{"formula": "AlAsO₄", "sg": "Fd3̄m", "xc": "TASK", "electron effective mass [m_e]": 0.41}
{"formula": "SnGeSi6", "sg": "Amm2", "xc": "DFT (LDA)", "calculated band gap [eV]": 0.00}
{"formula": "RbLi₂BiBr₅Cl", "sg": "P1", "xc": "DFT-r2SCAN", "volume [Å³/atom]": 34.3}
{"formula": "Ti₄InC₂P", "sg": "P6̄m2", "xc": "DFT-HSE06", "remark": "without LO-TO splitting", "highest zone-center phonon [cm-1]": 620}
{"formula": "InGaAlN3", "sg": "P63mc", "xc": "PET-MAD-S 1.6 (machine-learned potential)", "volume [Å³/atom]": 12.4}
{"formula": "H₆O₂ICl", "sg": "R3m", "case": "-3% biaxial (0001) strain at constant perpendicular cell length", "xc": "optB88-vdW", "remark": "doubtful: it relaxed to a cell whose proportions differ from the given one's by over 8%", "lowest optical phonon at the zone centre (negative if imaginary) [cm⁻¹]": 103.0}
{"formula": "LuGeS", "sg": "P4/nmm", "xc": "DFT-PBEsol", "elastic constant C33 [GPa]": 165.5, "elastic constant C44 [GPa]": 40.49, "Drude plasma energy (mean over directions) [eV]": 5.738, "Drude plasma energy (in the basal plane) [eV]": 6.935, "Drude plasma energy (along c) [eV]": 1.608, "resistivity times mean free path, ρλ (mean over directions) [10⁻¹⁶ Ω m²]": 15.22}
{"formula": "Cs₂SrCdCl₆", "sg": "Fm3̄m", "case": "biaxial ε_∥ = -1.6%, (110) plane", "xc": "DFT-r2SCAN", "lowest optical phonon at the zone centre (negative if imaginary) [cm⁻¹]": -35.59, "mean electronic relative permittivity": 2.751, "long-wavelength refractive index (mean over directions)": 1.659}
{"formula": "Be₂Cd₂SeTe₃", "sg": "Fmm2", "xc": "optPBE-vdW", "lowest optical phonon at the zone centre (negative if imaginary) [cm⁻¹]": 58.78}
{"formula": "PdTl₂F₆", "sg": "Fm3̄m", "xc": "DFT-PBEsol", "remark": "doubtful: two programs disagree under PBEsol", "static dielectric constant": 16.1}
{"formula": "Ba₂AuAs", "sg": "Fm3̄m", "case": "in the Ba₂AuSb lattice", "xc": "DFT (LDA)", "calculated smallest direct gap [eV]": 0.774}
{"formula": "Al₆As₅Sb", "sg": "P4̄m2", "xc": "TM", "formation energy [eV/atom]": -0.32}